First-principles data

| Crystal | Space group | System | Functional | Result |
|---|---|---|---|---|
| K3TeO3F3 | R3 | - | GAM | computed smallest direct gap 2.577 eV |
| trigonal Ba<sub>3</sub>OS<sub>2</sub> | P-3m1, no. 164 | 17% unlike-species pairs, P3m1 ordering | LDA | hole mass (harmonic mean over directions) 0.719 m_e |
| tetragonal Ni<sub>3</sub>Cu<sub>5</sub> | P4mm, no. 99 | -1% strain applied along the [110] axis | PET-OMat-S (machine-learned potential) | volume 11.3 Å³ per atom |
| cubic La<sub>3</sub>RuSi | Pm-3m, no. 221 | - | vdW-DF-cx | computed band gap 0.00 eV |